Calculations on Ni(cyclo[CCHCHCHCH])(NO) adsorbed on Ni-terminated δ-Ni2Si(100) (axes b < a < c) precovered with 15.3 Si per nm² (1.05 nm² cell) with rev-vdW-DF2 (remark: the surface itself rearranges; an adsorbed state may be short-lived) yield a nearest-neighbour Ni_ads–Si_surf distance of 2.32 Å, a nearest-neighbour C_ads–Si_surf distance of 1.89 Å, a nearest-neighbour N_ads–Si_surf distance of 1.81 Å, a nearest-neighbour O_ads–Si_surf distance of 1.73 Å, a max. Ni-C bond length (adsorbate) of 2.18 Å and a maximum C–C bond distance in the adsorbate of 1.46 Å.

Calculations on dissociation of adsorbed SiH₂Cl₂ into SiH₂Cl* and Cl* on Si-terminated CoSi₂(111) bearing 3.6 CO per nm² (1.12 nm² cell) with rev-vdW-DF2 (remark: this method missed its lab check on clean surfaces' barriers) yield an ETS − EIS, with the adsorbed reactant as initial state of 0.82 eV, an ETS − E(separately adsorbed products) of 1.16 eV, an apparent activation energy relative to the gas-phase reactant of 0.37 eV and an ETS(covered) − ETS(clean), both relative to the gas phase of -0.07 eV.

With DD-r²SCAN, we obtain for Pt on Si's site next to interstitial F in diamond cubic Si (Fd-3m) (net spin 1 μB at charge 0 and 0 μB at charge -1, in a metastable form at charge -1) (remark: from an extrapolated curve; such barriers missed their lab check, and real ones can be far lower) a classical e⁻ capture barrier (CCD curve crossing, q_initial = 0) of 0.00 eV and a classical barrier to hole trapping by the defect in charge state -1, from configuration-coordinate curves of 1.21 eV.

With HSE06, we obtain for the vacancy–C complex (V_O–C_O) in baddeleyite-type hafnium oxide (on the O site with 4 Hf neighbours at a mean 2.20 Å and the O site with 3 Hf neighbours at a mean 2.08 Å, net spin 0 μB at charge +2 and 1 μB at charge +1, in a metastable form at charge +1) (remark: it has rearranged away from the named sites; one charge is never the lowest (negative U); one vibration describes it poorly; such values missed their lab check) a S (q = +2, from the q = +1 geometry) of 60, an effective phonon energy ħΩ in charge state +2, along the +2/+1 configuration coordinate of 19 meV, a S (q = +1, from the q = +2 geometry) of 37 and an effective phonon energy ħΩ in charge state +1, along the +2/+1 configuration coordinate of 25 meV.

With HSE06, we obtain for substitutional As on the Zn site in zincblende zinc selenide (F4̄3m) (charge +1) (remark: from a small supercell, whose images affect the defect strongly) an interatomic separation r(As-Se) for the 4 Se atoms closest to As of 2.59 Å and a longitudinal force constant ΦL(As–Se) for the 4 Se atoms nearest to As of 3.5 eV/Å².

With PBEsol with a finer k-mesh on r²SCAN+rVV10 geometries, we obtain for a short-circuited Mo(110)/wurtzite Al₀.₆₇Sc₀.₃₃N(0001)/Mo(110) capacitor (8 cation planes thick, ordered alloy with zigzag chains of the rarer cation, bcc Mo strained to fit the film, abrupt single-domain model, with 1 N removed and 1 O added for each outermost cation at its top interface, polarized away from the top interface) (remark: the same calculation in HSE06 missed its lab check) an electron SBH at the interface on the tail side of the polarization vector of 0.76 eV, an n-type SBH (polarization into the interface) of 1.20 eV, a hole Schottky barrier height with polarization pointing away from the interface of 2.16 eV and a Φp (P pointing toward the interface) of 1.72 eV.

Calculations on an ordered monolayer of the phosphonic acid C10H6F17O3P (R-PO(OH)2 → RPO3* + H2, R = 1H,1H,2H,2H-perfluorodecyl) on pristine NiAl(110) (2.47 molecules per nm², 2 per cell) with BEEF-vdW on rev-vdW-DF2 geometries (remark: this kind of calculation missed its lab check; such changes were mostly too negative) yield a work function difference (coated minus uncoated) of -0.10 eV.

With r2SCAN, we obtain for a Ga atom (bonded to 5 O; 3.95 Å from the defect) (the lower in coupling of 2 such) at an O vacancy holding one H (charge -1; as H on metal; the missing O was bonded to 3 Ga; nearest metals Ga at 1.8 Å, Ga at 1.8 Å, Ga at 2.6 Å, Ga at 3.4 Å and Ga at 3.5 Å) in non-crystalline In-Ga oxide of metal composition In:Ga = 1:5 (remark: such values missed their lab check; a learned potential made the glass; metals trap two of the electrons, and in HSE06 such forms are almost never as stable as charge +1; includes a lasting rearrangement of the glass) a C_Q (e²qQ/h) of ⁷¹Ga of -13.8 MHz and an EFG tensor asymmetry of 0.40.

Calculations on substitutional Sr on the Sc site in cubic scandium oxide (Ia3̄) (on the 8a site with 6 O neighbours at a mean 2.12 Å) with DD-RSH-CAM (remark: the host's gap may be too wide; this method missed its lab check) yield a (+1/-1) transition level above the valence band of 1.82 eV and a (+1/-1) transition level below the conduction band of 5.46 eV.

Calculations on MoO₂Cl₂* + B* → MoO₂Cl* + BCl* on Mo(321) predosed to 16.2 B per nm² (1.11 nm² cell) with harmonic transition-state theory on RPBE//rev-vdW-DF2 (remark: it may split as it lands; the barrier may be far too high, as the path may not begin at the reactant's lowest pose; the surface itself rearranges; the layer rearranges into a higher form than its reference, and a lower one may exist; the search may have missed a lower arrangement of the layer; may be too fast, as any rise to the separated fragments isn't counted) yield a log10 k_fwd (s⁻¹ per site, unit coverages) at 200 °C of -1.6, a log10 k_fwd (s⁻¹ per site, unit coverages) at 300 °C of 0.9 and a log10 k_fwd (s⁻¹ per site, unit coverages) at 400 °C of 2.7.

Calculations on substitutional Co on the As site in monoclinic arsenic telluride (on the 4i site with 6 Te neighbours at a mean 2.88 Å) with DD-RSH-CAM (remark: a further charge may be stable; this method missed its lab check) yield a most positive stable charge of 0.00 e and a lowest value of q among the stable charge states of -1 e.

With r2SCAN, we obtain for O interstitial near the amorphous Al₂O₃/amorphous In₃GaZn₂O₈ interface (0.3 Å into the amorphous Al2O3 from interface 1, bonded to 3 Al at charge 0, bonded to 3 Al + 1 In at charge -2) (remark: one site in one model; shallow levels aren't counted; the defect moves or rebonds away from this site) a preferred charge state for a Fermi level at the valence band top of amorphous In₃GaZn₂O₈ of 0.00 e and a stable charge state at the CBM of amorphous In₃GaZn₂O₈ of -2 e.

With r²SCAN on r²SCAN+rVV10 geometries, we obtain for a surface Rh atom (bonded to H and 9 Rh, and to Si of the adsorbate; 0.1 Å above the adsorbate-free surface's top heavy atom; one of 2 alike) beside intact adsorbed SiH2 on pristine Rh(111) (coverage 1.01 per nm²) (remark: partly dissociated, with a bond stretched by over 18%; at best metastable, as a reacted form is lower) a Bader effective charge of rhodium in the ground state of -0.20 e and a Bader charge on Rh in the core-hole state, including the charge of the hole of -0.27 e.

With r²SCAN+rVV10, we obtain for a single Co adatom on Ta(110) with Ga in a quarter of its top layer (remark: the added element's arrangement is assumed) a minimum adatom–Ta distance at the TS of the lowest-barrier hop of 2.41 Å, an adatom height at the transition state of the easiest hop, relative to the clean surface's outermost atom of 1.83 Å, a Bader charge at the transition state of the lowest-barrier hop of -0.38 e and an unsigned Hirshfeld spin moment of the adatom in the transition state for the easiest hop of 1.86 Bohr magnetons.

With optB86b-vdW on r²SCAN geometries, we obtain for Gaᵢ diffusion in orthorhombic molybdenum mononitride (Pnma) (axes b < c < a) (remark: not checked against measurements; the perfect host can distort, which makes this less sure) an activation energy for migration in the [010] direction of 2.19 eV, an in-plane migration barrier, (100) plane of 2.22 eV, an activation energy for migration in three dimensions of 3.43 eV, a solution energy at the highest saddle point, relative to bulk Ga of 9.42 eV, an energy cost of the true interstitial over the most stable form, where it replaces a host atom on its site of 1.31 eV and a migration barrier for purely interstitial diffusion, without occupying a host lattice site of 2.11 eV.

With HSE06-D3(BJ)//r²SCAN+rVV10, we obtain for the reaction NH2* + HCOOH → O2CH* + NH3 (surface group's replacement) on NH₂/H-terminated GaN(101̄0) (one NH₂ per surface Ga, one H per surface N) (0.99 nm² cell) (remark: not checked against measurements; a barrierless path may exist; a higher saddle may lie on the way; the saddle covers only a later part of the step; the saddle covers only part of the step) a reverse barrier from the adsorbed products of 0.67 eV.

With HSE06, we obtain for substitutional As on the O site in zincite (zinc oxide) (net spin 1 μB at charge +4 and 0 μB at charge +3) (remark: it has rearranged away from the named sites; one charge is never the lowest (negative U); the same atoms are lower as another defect; an unsure charge correction) a ΔQ (+4/+3) of 3.55 amu^½ Å and a ΔR_max between charge states +4 and +3 of 0.23 Å.

Calculations on GaSb:Si (F-43m, N_Si = 2.7×10²⁰ cm⁻³, 1.56% of Ga sites) (periodic array of neutral dopants, at the undoped r2SCAN+rVV10 lattice, no spin-orbit coupling) with TASK on r²SCAN geometries (remark: the same calculation in HSE06 missed its lab check) yield a calculated electron-induced band gap change in the pristine host (jellium model, equal carrier density) of -0.001 eV.

With DD-PBE0 on HSE06 geometries, we obtain for substitutional Ge on the Hf site in zircon-type hafnium silicate (charge +1, spin 1/2, about C1 symmetry, nucleus: Hf with 8 O at 2.06 to 2.37 Å, 2.16 Å from the atom with the most spin) (remark: the isotropic part lacks core polarization) an isotropic component of the ¹⁷⁷Hf hyperfine tensor of -16.7 MHz and a dipolar ¹⁷⁷Hf hyperfine coupling constant T (A∥ = a_iso + 2T) of 0.54 MHz.

With dielectric-dependent range-separated hybrid r²SCAN, we obtain for La-for-Mo substitution in a freestanding 2H-phase MoSe₂ monolayer (remark: a charge is only barely stable; such values missed their lab check) a (+1/0) donor level above the valence band of 0.14 eV, a (+1/0) donor level below the conduction band of 2.30 eV and a position of the +1/0 defect transition level relative to E_vac of -5.85 eV.

Calculations on the band of the Si-O stretch of OH bonded to Hf and Si (one mode per cell) at the reacting site before the step O-HfCl3* + MeOH → O-HfCl2(OMe)* + HCl (earlier: HfCl4 binds at O-H and loses Cl as HCl) on α-cristobalite SiO2(101) with 4.9 single silanols per nm² (1.6 nm² cell) with rev-vdW-DF2 (remark: such values missed their lab check in r2SCAN+rVV10; less sure, as it couples to atoms that were held) yield a ν̃_harm of 800 1/cm.

Calculations on substitutional Fe on the Y site in cubic yttrium oxide (Ia3̄) (charge +1, spin 2, on the Y site with 6 O at a mean 2.28 Å, about Ci symmetry, nucleus: Y with 6 O at 2.23 to 2.43 Å, 3.47 Å from the atom with the most spin, mean of 2 alike) with HSE06 (remark: hardly checked against measurements for such a metal; the isotropic part lacks core polarization) yield a smallest-magnitude principal value of the ⁸⁹Y hyperfine tensor of -0.70 MHz, an intermediate-magnitude principal value of the ⁸⁹Y hyperfine tensor of -0.77 MHz and a ⁸⁹Y principal hyperfine coupling constant (largest in magnitude) of -1.20 MHz.

Calculations on adsorbed layer of O atoms on Al/Ru-terminated RuAl(110) (1.01 nm² cell) with optB88-vdW//rev-vdW-DF2 (remark: not checked against measurements) yield an average formation energy per adsorbate at a coverage of 1.0 nm⁻², relative to gas-phase O₂ of -3.25 eV, an average formation energy per adsorbate at a coverage of 3.9 nm⁻², relative to gas-phase O₂ of -3.28 eV, an average formation energy per adsorbate at a coverage of 5.9 nm⁻², relative to gas-phase O₂ of -3.28 eV and an average formation energy per adsorbate at a coverage of 7.9 nm⁻², relative to gas-phase O₂ of -3.29 eV.

Calculations on decohesion at a (0001) layer of iridium atoms substituting for cobalt in hexagonal cobalt (P6₃/mmc) (4.78 Ir per nm² or 1 per 4 primitive cells of the plane, neutral cell, cut between atomic planes 1.98 Å apart) with RPBE on rescaled PBEsol geometries (remark: not checked against measurements) yield a change in unrelaxed cleavage energy per Ir atom with respect to the pristine crystal of -0.19 eV, a critical cleavage stress σc for rigid separation, estimated at the PBEsol peak-stress opening of 28.8 GPa and an estimated change in peak cohesive stress (σ_max − σ_max,pure)/σ_max,pure at the PBEsol peak-traction opening of -0.3 %.